Computed values

## BaSrMgAs2 [Cmc21], hole-type charge carriers
HSE06 + spin-orbit coupling results
S (300 K, doping 1e+18 cm⁻³): 435 μV K⁻¹
S (300 K, doping 1e+19 cm⁻³): 249 μV K⁻¹
S (300 K, doping 1e+20 cm⁻³): 121 μV K⁻¹
S (300 K, doping 1e+21 cm⁻³): 38 μV K⁻¹

## Ag4CdSi2S7 [Cc]
HSE results
high-frequency dielectric constant ε_∞: 5.52
refr. index: 2.35
linear birefringence: 0.075
reflectivity below the band gap: 0.162
optical polarizability: 43.7 Å³ per formula unit

## YbCuAl2 [R-3m]
r²SCAN results
maximum phonon frequency: 422 cm^-1
arithmetic mean of the phonon frequencies: 182 cm^-1
Debye temperature from the mean phonon frequency: 348 K
maximum phonon gap width Δω_max: 0 cm^-1
energy of zero-point lattice vibrations: 33.8 meV/atom
specific heat c_v at 298 K: 0.318 J/g·K

## CaFeAsF [P4/nmm], at 600 K
r²SCAN results
wavenumber below which vibrational modes carry 50% of the heat current: 71 cm^-1
wavenumber below which vibrational modes carry 90% of the heat current: 220 cm^-1

## Cs2Y2PaSe6 [C2/m], at 300 K
r²SCAN+rVV10 results
single-grain lattice thermal conductivity κ_l (a axis, 100 nm grain): 1.3 W/m·K
phonon thermal conductivity in the b direction inside one 100 nm grain: 1.3 W/m·K
intragranular κ_lat along the c axis (grain size 100 nm): 0.75 W/m·K

## ordered In0.5Ga0.5N [I-42d]
r²SCAN results
remark: signs depend on the cell's orientation
ionic contribution to the Pockels coefficient r41: 1.58 pm/V
ionic contribution to the Pockels coefficient r63: 1.38 pm/V

## CaB12H12 [C2/c]
HSE results
high-frequency dielectric constant ε_∞: 3.02
refr. index: 1.74
linear birefringence: 0.026
reflectivity below the band gap: 0.073
optical polarizability: 22.2 Å³ per formula unit

## manganese(II) hexacyanoruthenate(II) [P-31m]
r²SCAN results
single-axis rms displacement u_rms (Mn, 298 K): 0.098 angstrom
single-axis rms displacement u_rms (Ru, 298 K): 0.080 angstrom
single-axis rms displacement u_rms (C, 298 K): 0.099 angstrom
single-axis rms displacement u_rms (N, 298 K): 0.119 angstrom